Simulation summary

AuSn4(001)/LaBO3(011) junction | r2SCAN+rVV10 | shortest nearest-neighbour distance across the interface 2.17 Å | interface dipole 1.18 eV
NbSi2(0001)/cubic CdSe(110) junction | r2SCAN+rVV10 | shortest nearest-neighbour distance across the interface 2.62 Å | interface dipole -0.68 eV
I4/mcm TiSb2(110) on P4/nmm LaOF(001) | r2SCAN+rVV10 | shortest nearest-neighbour distance across the interface 2.05 Å | interface dipole 1.12 eV
Fm-3m ZrB12(111) on P-1 CaGe2O5(010) | r2SCAN+rVV10 | shortest nearest-neighbour distance across the interface 1.43 Å | interface dipole 1.20 eV
Im-3m Fe(111) on Fm-3m CaF2(111) | r2SCAN+rVV10 | shortest nearest-neighbour distance across the interface 2.04 Å | interface dipole 0.76 eV
Ti2AlN(10-10)/ZrSiO4(100) junction | r2SCAN+rVV10 | shortest nearest-neighbour distance across the interface 2.04 Å | interface dipole 0.71 eV
FeAl6(001)/In4Sn3O12(001) junction | r2SCAN+rVV10 | shortest nearest-neighbour distance across the interface 1.74 Å | interface dipole -0.22 eV
HfRu(111)/La2GeI2(0001) junction | r2SCAN+rVV10 | shortest nearest-neighbour distance across the interface 2.87 Å | interface dipole -0.20 eV
Fm-3m TaC(100) on Pmn21 Cu2ZnSiS4(110) | r2SCAN+rVV10 | shortest nearest-neighbour distance across the interface 2.30 Å | interface dipole -0.46 eV
SrPd2(110)/GaAs(110) junction | r2SCAN+rVV10 | shortest nearest-neighbour distance across the interface 2.40 Å | interface dipole -0.82 eV
Ni3Si(110)/CuAlTe2(110) junction | r2SCAN+rVV10 | shortest nearest-neighbour distance across the interface 2.34 Å | interface dipole -0.05 eV
I4/mmm Mn2Au(001) on P-3m1 BaMg2As2(0001) | r2SCAN+rVV10 | shortest nearest-neighbour distance across the interface 2.62 Å | interface dipole 1.52 eV
Ta2Te3(20-1)/Sb2TeSe2(0001) junction | r2SCAN+rVV10 | shortest nearest-neighbour distance across the interface 3.51 Å
I-4 Zr3Te(100) on P-4m2 Ga2AsP(100) [zincblende (110)] | r2SCAN+rVV10 | shortest nearest-neighbour distance across the interface 2.53 Å | interface dipole -1.27 eV
HoRh(111)/BaHfN2(001) junction | r2SCAN+rVV10 | shortest nearest-neighbour distance across the interface 2.05 Å | interface dipole 3.00 eV
P4/mmm MnPd(001) on P-4m2 InGaP2(001) [zincblende (100)] | r2SCAN+rVV10 | shortest nearest-neighbour distance across the interface 2.42 Å | interface dipole -0.52 eV
YCu5(10-10)/HfO2(010) [Pbca] junction | r2SCAN+rVV10 | shortest nearest-neighbour distance across the interface 2.06 Å | interface dipole -0.43 eV
LaB6(111)/AlInAs2(100) [zincblende (110)] junction | r2SCAN+rVV10 | shortest nearest-neighbour distance across the interface 2.11 Å | interface dipole -0.87 eV
Cu(111)/CaNb2O4(011) junction | r2SCAN+rVV10 | shortest nearest-neighbour distance across the interface 2.00 Å | interface dipole 1.61 eV
PdAs2(110)/cubic ZrO2(110) junction | r2SCAN+rVV10 | shortest nearest-neighbour distance across the interface 1.83 Å | interface dipole 1.72 eV
TaO2(110)/Cs2Se3(110) junction | r2SCAN+rVV10 | shortest nearest-neighbour distance across the interface 2.56 Å | interface dipole 1.12 eV
Cr3C2(001)/Ag2O3(010) junction | r2SCAN+rVV10 | shortest nearest-neighbour distance across the interface 1.62 Å | interface dipole -1.33 eV
NiAs(10-10)/ZnSe(110) junction | r2SCAN+rVV10 | shortest nearest-neighbour distance across the interface 2.54 Å | interface dipole -0.01 eV
CrB4(101)/LaCuO2(01-12) junction | r2SCAN+rVV10 | shortest nearest-neighbour distance across the interface 1.47 Å | interface dipole 2.32 eV
P63/mmc NiSb(0001) on P63/mmc YSF(0001) | r2SCAN+rVV10 | shortest nearest-neighbour distance across the interface 1.92 Å | interface dipole -0.12 eV
DyH2(111)/Zr3GeO8(101) junction | r2SCAN+rVV10 | shortest nearest-neighbour distance across the interface 2.05 Å | interface dipole 0.62 eV
Y2C(10-14)/AlInN2(110) [wurtzite (10-10)] junction | r2SCAN+rVV10 | shortest nearest-neighbour distance across the interface 2.11 Å | interface dipole -0.77 eV
Fm-3m TbAs(100) on F-43m BN(100) | r2SCAN+rVV10 | shortest nearest-neighbour distance across the interface 2.17 Å | interface dipole -0.61 eV
Pm-3m VRh3(100) on Pnnm FeSe2(101) | r2SCAN+rVV10 | shortest nearest-neighbour distance across the interface 2.43 Å | interface dipole 0.41 eV
Pm-3m LaMg(100) on P42/mnm MgF2(110) | r2SCAN+rVV10 | shortest nearest-neighbour distance across the interface 2.48 Å | interface dipole -0.98 eV
P-6m2 ZrTe(10-10) on I-4 ZnAl2Te4(100) | r2SCAN+rVV10 | shortest nearest-neighbour distance across the interface 3.78 Å | interface dipole 0.03 eV
tetragonal MoO2(100)/CaGa4O7(100) junction | r2SCAN+rVV10 | shortest nearest-neighbour distance across the interface 1.83 Å | interface dipole 1.57 eV